First-principles data

the Mo-W-Mn-Pt compound MoW₂Mn₆Pt₃ (No. 12) was studied in SOGGA11 (remark: doubtful: it includes the strain energy of another functional's geometry), where its energy of mixing from MoMn2Pt and WMn2Pt in the P4/mmm structure equals 0.333 meV/atom.